First-principles data

| Crystal | Space group | Functional | Lattice constant a [Å] | b-axis lattice constant [Å] | Lattice parameter c [Å] | ρ [g/cm3] | Average nearest-neighbor distance [Å] |
|---|---|---|---|---|---|---|---|
| Mo2 Re1 S8 W1 | No. 44 | PBE+D3(BJ) | 3.140 | 24.11 | 5.449 | 6.588 | 2.395 |